crystal & method & atoms swapped into the seed [%] \\
\hline
homoepitaxial growth of Al on Al(100) at 230 K with a flux of 100 ML s⁻¹ & PBE hop and exchange barriers with kinetic Monte Carlo & 0.0 \\